Simulation summary

## SnPbGe₂Si₁₆ (Pm)
GGA-PBE results
density: 3.435 g/cm³
mean nearest-neighbour (NN) spacing: 2.395 Å
cell parameter a: 6.870 Å
b-axis length: 3.970 Å
lattice parameter c: 16.47 Å
conventional unit cell angle β: 97.95 °

## Zr₂In₂CN₃ (P4/mmm)
GGA-PBEsol results
density: 7.684 g/cm³
mean nearest-neighbour (NN) spacing: 2.294 Å
average bond length from In to its 6 closest atoms: 2.327 Å
average bond length from Zr to its 6 closest atoms: 2.327 Å

## Mg₃Cd₄Hg₂Zn₃S₁₂ (P31m)
GGA-PBEsol results
density: 4.547 g/cm³
mean nearest-neighbour (NN) spacing: 2.423 Å
cell parameter a: 6.939 Å
lattice parameter c: 13.18 Å
average bond length from Cd to its 4 closest atoms: 2.503 Å
average bond length from Hg to its 4 closest atoms: 2.526 Å

## BiSbS₂Te (P2/m)
PBE+D3(BJ) results
density: 6.395 g/cm³
mean nearest-neighbour (NN) spacing: 2.782 Å
cell parameter a: 7.074 Å
b-axis length: 4.075 Å
lattice parameter c: 9.705 Å
conventional unit cell angle β: 104.1 °

## Al4AsP3 (P-43m)
GGA-PBE results
density: 2.656 g/cm³
mean nearest-neighbour (NN) spacing: 2.403 Å
cell parameter a: 5.566 Å
average bond length from P to its 4 closest atoms: 2.396 Å
average bond length from As to its 4 closest atoms: 2.453 Å

## Ta₃Nb₃CP₅ (R32)
GGA-PBE results
density: 7.404 g/cm³
mean nearest-neighbour (NN) spacing: 2.315 Å
cell parameter a: 7.228 Å
lattice parameter c: 14.70 Å
average bond length from C to its 5 closest atoms: 2.189 Å
average bond length from P to its 5 closest atoms: 2.481 Å

## WMo₃Te₇S (Pm)
PBE+D3(BJ) results
density: 8.204 g/cm³
mean nearest-neighbour (NN) spacing: 2.675 Å
cell parameter a: 6.197 Å
b-axis length: 3.421 Å
lattice parameter c: 13.35 Å
conventional unit cell angle β: 92.12 °

## AlSiGeTaO₈ (I4̄m2)
DFT-LDA results
density: 6.110 g/cm³
mean nearest-neighbour (NN) spacing: 1.724 Å
cell parameter a: 6.228 Å
lattice parameter c: 6.118 Å
average bond length from Si to its 4 closest atoms: 1.612 Å
average bond length from Ge to its 4 closest atoms: 1.751 Å

## Ga₅AlSb₃P₃ (Cm)
GGA-PBE results
density: 4.610 g/cm³
mean nearest-neighbour (NN) spacing: 2.466 Å
cell parameter a: 21.43 Å
b-axis length: 4.140 Å
lattice parameter c: 7.182 Å
conventional unit cell angle β: 109.5 °

## Y₄O₄BrCl₃ (I4mm)
GGA-PBE results
density: 4.043 g/cm³
mean nearest-neighbour (NN) spacing: 2.518 Å
cell parameter a: 5.391 Å
lattice parameter c: 17.13 Å
average bond length from Cl to its 18 closest atoms: 3.664 Å
average bond length from Br to its 18 closest atoms: 3.702 Å

## HfZrTa4Nb6N12 (Cm)
GGA-PBEsol results
density: 11.21 g/cm³
mean nearest-neighbour (NN) spacing: 2.182 Å
cell parameter a: 5.961 Å
b-axis length: 11.02 Å
lattice parameter c: 7.893 Å
conventional unit cell angle β: 100.9 °

## titanium hafnium vanadium oxide (Ti₂HfVO₈) (Pm)
GGA-PBE results
density: 3.556 g/cm³
mean nearest-neighbour (NN) spacing: 1.846 Å
cell parameter a: 6.064 Å
b-axis length: 3.809 Å
lattice parameter c: 9.166 Å
conventional unit cell angle β: 91.43 °